First-principles data

Q: What does PBEsol ΔSCF on r2SCAN+rVV10 geometries give for a surface Pt atom (bonded to H and 9 Pt; level with the adsorbate-free surface's top heavy atom; one of 4 alike) beside the adsorbed product of the step H2 → H* + H* (H2 dissociates at a bond to H) on uncovered (111) face of platinum (adsorbed at a surface density of 0.94 × 10¹⁴ per cm²) (remark: the program warned about the relaxation's electronic state; the product may have lower forms)?
A: The core-level Pt 4f7/2 binding energy (from the Fermi level, calibrated to one measured line) is 70.82 eV and the core-level Pt 4f7/2 binding-energy shift (relative to the substrate's own line) is -0.24 eV.

Task: estimate the r2SCAN+rVV10 result for a one-layer GaInS2Se sheet isostructural with α-In2Se3, atomic layers S-Ga-Se-In-S counted from the bottom (fixed-cell uniform reversal beginning at 4-fold metal down, 6-fold up, s measured as path length over all atoms, polar form with bottom 4-fold metal) (remark: not checked against measurements).
Answer: energy relative to the start at s = 4.38 Å 420.1 meV per 5-atom cell

Q: What does HISS give for Ge-on-Ga substitution near the SiO2/polar GaN interfaces (3.2 Å from the SiO2/Ga-face GaN(0001) interface (interface 1), on the GaN side) (remark: one site in one model; the same calculation in HSE06 missed its lab check)?
A: The transition level above valence band of GaN (+1/0) is 3.41 eV.

Q: What does r2SCAN ΔSCF on r2SCAN+rVV10 geometries give for a C atom (in C2H5; bonded to 2 H and C, and to Si of the surface) of reacted C2H6 (split into C2H5 (on Si) and H (on N)) on bare β-Si3N4(0001) (coverage 0.67 per nm²) (remark: not checked against measurements; the surface is metastable, as it has a lower form; other products may be lower)?
A: The core-level C 1s binding-energy shift (relative to C bonded to 3 H and C in gaseous C2H6) is -1.60 eV, the initial-state part of the C 1s shift (relative to C bonded to 3 H and C in gaseous C2H6) is 0.36 eV and the final-state (screening) part of the C 1s shift (relative to C bonded to 3 H and C in gaseous C2H6) is -1.96 eV.